crystal & symmetry & case & method & volume change at 1% tensile strain [%] & volume change at 2.5% tensile strain [%] & volume change at 5% tensile strain [%] & volume change at 7.5% tensile strain [%] & volume change at 10% tensile strain [%] & volume change at 12.5% tensile strain [%] \\
\hline
zinc telluride & #216 & under uniaxial tension along [110], all other stress components relaxed & r²SCAN & 0.4 & 1.1 & 2.1 & 3.0 & 3.8 & 4.4 \\